Calculated properties

tetragonal Bi2O2Se(103)/cubic GaAs(110) heterointerface by r²SCAN+rVV10 with HSE06 band edges → CBO (film relative to the substrate) -1.34 eV
trigonal CaCd2Sb2(0001)/tetragonal Pb2ZrTiO6(110) [perovskite (100)] heterointerface by r²SCAN+rVV10 with HSE06 band edges (remark: this method missed its lab check) → CBO (film relative to the substrate) 0.01 eV
monoclinic Bi2O3(010)/rhombohedral CuAlO2(01-12) heterointerface by r²SCAN+rVV10 with HSE06 band edges (remark: this method missed its lab check) → CBO (film relative to the substrate) -0.95 eV
Pnma SnS(100) on Fm-3m CeO2(111) by r²SCAN+rVV10 with HSE06 band edges (remark: this method missed its lab check) → CBO (film relative to the substrate) 0.14 eV
tetragonal BiOBr(001)/monoclinic Y2MoO6(100) heterointerface by r²SCAN+rVV10 with HSE06 band edges (remark: this method missed its lab check) → CBO (film relative to the substrate) -1.83 eV
rhombohedral ZnTiO3(0001)/rhombohedral Bi2GeTe4(0001) heterointerface by r²SCAN+rVV10 with HSE06 band edges (remark: this method missed its lab check) → CBO (film relative to the substrate) 3.17 eV
Pnma SnS(100) on R-3m MgAl2Se4(0001) by r²SCAN+rVV10 with HSE06 band edges (remark: this method missed its lab check) → CBO (film relative to the substrate) -0.02 eV
tetragonal Bi2O2Se(103)/tetragonal AlGaAs2(100) [zincblende (110)] heterointerface by r²SCAN+rVV10 with HSE06 band edges (remark: this method missed its lab check) → CBO (film relative to the substrate) -1.57 eV
tetragonal MgH2(100)/cubic PbS(100) heterointerface by r²SCAN+rVV10 with HSE06 band edges (remark: this method missed its lab check) → CBO (film relative to the substrate) 2.25 eV
rhombohedral GeSb2Te4(0001)/tetragonal HfO2(101) heterointerface by r²SCAN+rVV10 with HSE06 band edges (remark: this method missed its lab check) → CBO (film relative to the substrate) -2.46 eV
tetragonal Bi2O2Te(101)/tetragonal MgF2(110) heterointerface by r²SCAN+rVV10 with HSE06 band edges (remark: this method missed its lab check) → CBO (film relative to the substrate) -1.99 eV
β-PbF2(110)/cubic PbSe(110) heterointerface by r²SCAN+rVV10 with HSE06 band edges (remark: this method missed its lab check) → CBO (film relative to the substrate) 2.24 eV
cubic PbSe(110)/orthorhombic Ta3N5(001) heterointerface by r²SCAN+rVV10 with HSE06 band edges (remark: this method missed its lab check) → CBO (film relative to the substrate) -1.22 eV
rhombohedral Bi2Te2S(0001)/rhombohedral MgAl2Se4(0001) heterointerface by r²SCAN+rVV10 with HSE06 band edges (remark: this method missed its lab check) → CBO (film relative to the substrate) -1.83 eV
cubic CsPbCl3(110)/cubic La2Hf2O7(110) heterointerface by r²SCAN+rVV10 with HSE06 band edges (remark: this method missed its lab check) → CBO (film relative to the substrate) -2.37 eV
cubic Y2O3(110)/cubic PbS(110) heterointerface by r²SCAN+rVV10 with HSE06 band edges (remark: this method missed its lab check) → CBO (film relative to the substrate) 3.04 eV